DFT results

Formula & Symmetry & Case & Functional & Result \\
\hline
WC-type ZrSe & - & neutral H interstitial defect, 54-atom cell & r²SCAN & density of states within about 0.4 eV of the Fermi level 0.193 states/eV per atom \\
La3YNi8 & Cm & neutral Ni vacancy (site 4 of 4), 36-atom cell & HSE & density of states within about 0.4 eV of the Fermi level 0.438 states/eV per atom \\
TaPt3Se8 & P-3m1 & - & OFR2 & density of states within about 0.4 eV of the Fermi level 0.246 states/eV per atom \\
AuCu3-type LaSn$_3$ & - & neutral Sn interstitial, 32-atom cell & GGA-PBEsol & density of states within about 0.4 eV of the Fermi level 0.538 states/eV per atom \\
AlB2-type HfB2 & P6/mmm & Rh substituting for Hf, 1 in 8 & GGA-PBEsol & density of states within about 0.4 eV of the Fermi level 0.206 states/eV per atom \\
Hf1 Ni3 Si5 Ti3 & Pm & neutral Ti vacancy (next to 3 Ni, 7 Si and 2 Ti), 24-atom cell & HLE17 & density of states within about 0.4 eV of the Fermi level 0.690 states/eV per atom \\
Sc4As3Se & Cmmm & - & LDA & density of states within about 0.4 eV of the Fermi level 0.282 states/eV per atom \\
Ge1 Sc4 Se3 & I4/mmm & neutral Sc interstitial, 32-atom cell & r²SCAN & density of states within about 0.4 eV of the Fermi level 0.458 states/eV per atom \\
Al4 Cu3 La2 Pt1 & C222 & - & HSE & density of states within about 0.4 eV of the Fermi level 0.534 states/eV per atom \\
Ca3 Cu1 Pt3 & Cmcm & Cu-site Zn, 1 in 6 & GGA-PBEsol & density of states within about 0.4 eV of the Fermi level 0.404 states/eV per atom \\
Co1 Cu1 Ni1 Si1 & F-43m & Co-site Au, 1 in 8 & HSE & density of states within about 0.4 eV of the Fermi level 0.283 states/eV per atom; spin polarisation near the Fermi level -10.98 %; largest spin moment on one atom 1.787 μB \\
Ag1 Al3 Cu4 & Pmma & Ag-site Pb, 1 in 4 & GGA-PBEsol & density of states within about 0.4 eV of the Fermi level 0.238 states/eV per atom \\
Ga1 Pd5 Y1 & P4/mmm & Ga-site Al, 1 in 4 & GGA-PBEsol & density of states within about 0.4 eV of the Fermi level 0.455 states/eV per atom \\
Sr3PdSn3Bi2 & P31m & neutral Sn-on-Bi antisite, 27-atom cell & HSEsol & density of states within about 0.4 eV of the Fermi level 0.387 states/eV per atom \\
Pd2 Sb1 Te3 & P-3 & - & SCAN & density of states within about 0.4 eV of the Fermi level 0.450 states/eV per atom \\
CuAl2-type FeGe$_2$ & - & Fe-site Ru, 1 in 8 & HSE & density of states within about 0.4 eV of the Fermi level 0.219 states/eV per atom; spin polarisation near the Fermi level 37.71 %; net spin moment of the cell 16.32 μB; largest spin moment on one atom 2.942 μB \\
Al2 C1 N2 Ti5 & R-3m & neutral Ti vacancy (next to 3 C), 40-atom cell & r²SCAN & density of states within about 0.4 eV of the Fermi level 0.539 states/eV per atom \\
Al9 Mo2 Ni1 & P1 & neutral Al vacancy (site 4 of 5), 36-atom cell & r²SCAN+rVV10 & density of states within about 0.4 eV of the Fermi level 0.446 states/eV per atom \\
Ti5C3P2 & R-3m & neutral Ti vacancy (site 2 of 3), 40-atom cell & TASK & density of states within about 0.4 eV of the Fermi level 0.355 states/eV per atom \\
Ag3 Al4 Ga1 Sr2 & P-4m2 & neutral Ar interstitial defect, 30-atom cell & r²SCAN & density of states within about 0.4 eV of the Fermi level 0.387 states/eV per atom \\
Al2 Cu3 Y1 & P6/mmm & - & mBEEF & density of states within about 0.4 eV of the Fermi level 0.417 states/eV per atom \\
Ge3 La1 & R-3m & Ge-site Si (12-fold site), 11.1% Si & LDA (VWN) & density of states within about 0.4 eV of the Fermi level 0.443 states/eV per atom \\
B20 PtAl & - & - & HSE03 & density of states within about 0.4 eV of the Fermi level 0.199 states/eV per atom \\
Rh1 Ta1 & Pmma & - & r²SCAN-L & density of states within about 0.4 eV of the Fermi level 0.831 states/eV per atom \\